Simulation summary

CaIn [I4/mmm]; isotropic Eliashberg theory in r2SCAN; superconducting critical temperature Tc from the isotropic Eliashberg equations: 0.0 K
ZrIrGe [Pnma]; r²SCAN; net magnetization: 0.00 μB/atom
HfZr5C5 [Cm]; r²SCAN; atomic volume: 14.2 A^3/atom
anticotunnite rubidium sulfide; vdW-DF-cx; net magnetization: 0.00 μB/atom
Y3Sc2Ge3 [P63/mcm]; r2SCAN, harmonic; lowest zone-center optical phonon frequency from r2SCAN (imaginary modes shown as negative): 83 cm⁻¹; r2SCAN wavenumber of the highest optical mode at Γ excluding the non-analytical term: 264 cm⁻¹; r2SCAN frequency of the softest cell-doubling mode (imaginary shown as negative): 66 cm⁻¹; wavenumber of the largest imaginary mode at the r²SCAN level (written as negative, 0 if absent): 0 cm⁻¹; maximum phonon frequency (r2SCAN): 266 cm⁻¹; r²SCAN mean phonon frequency: 151 cm⁻¹
K2PdO2 [Immm]; DD-r2SCANH with spin-orbit coupling; smallest vertical gap relative to the band gap Eg, both from DD-r2SCANH: 0.21 eV
CdAl12O19 [P63/mmc]; the Bethe-Salpeter equation (on r2SCAN's bands); BSE binding energy of the lowest singlet exciton: 0.868 eV; exciton singlet–triplet splitting: 40.2 meV; oscillator strength f of the lowest-energy bright exciton, maximized over light polarization: 1.0 per nm³; total oscillator strength of the lowest bright exciton: 0.34 per nm³; energy spacing from the lowest singlet exciton (S1) to the first nondark one: 730 meV; energy offset ΔE of the lowest optically bright exciton from the lowest singlet state: 836 meV
Lu2MgO4 [Cmcm]; r²SCAN; atomic volume: 12.4 A^3/atom
Th2Ge [I4/mcm], (310) surface; r²SCAN; surface energy per unit area: 1.50 J m-2
CaSnSiO5 [C2/c], (100) surface; r²SCAN; VBM depth below vacuum: 6.67 eV
ScNi4Sn [F-43m], (111) face, no spin; r²SCAN; surface energy per unit area: 1.65 J m-2
Ta2Cr [I4/mmm]; r2SCAN+rVV10; net magnetization: 0.14 μB/atom
MnAl12 [Im-3]; r2SCAN, with independent particles; film k at 193 nm: 2.42; real part of the film's complex refractive index at 193 nm: 0.39; thickness needed to block 193 nm light to OD 3: 49 nm
Zn(N3)2 (zinc azide) [P21/c]; BSE on r2SCAN; X-ray linear dichroism (XLD) at the nitrogen K edge: 6.84 Mb; energy of the first N K-edge peak below the conduction band minimum (BSE): 3.1 eV
Sr3Ga2As4 [C2/c]; HSE; computed VBM–CBM gap: 1.35 eV
Li2BeI4 [I-42m], (213) face; r2SCAN+rVV10; surface energy per unit area: 0.26 J m-2